First-principles data

We ran r2SCAN on an excess nitrogen atom in a-W4N (in one cell, at the highest saddle of the easiest endless path, with nearby atoms W 1.91, W 1.96, W 2.03, W 2.17 Å away, without zero-point energy) (remark: not checked against measurements; the glass itself settled at a site, which makes this unsure; the glass itself settled at a saddle, which makes this unsure; exchange with the host's own atoms wasn't searched, and may be easier; for H in metallic glasses such barriers are mostly above the measured ones; a learned potential made the glass) and found that its activation barrier for diffusion is 2.30 eV. We ran PBEsol on rescaled r2SCAN geometries on an extra Cl atom in amorphous Ru70Ta30 (mean over cells, without zero-point energy) (remark: not checked against measurements; a most stable site has a host atom moved to another place, and a lower one may have been missed; an unconverged hop may be higher; for H in metallic glasses such barriers are mostly above the measured ones; a learned potential made the glass) and found that its activation barrier for diffusion is 1.88 eV.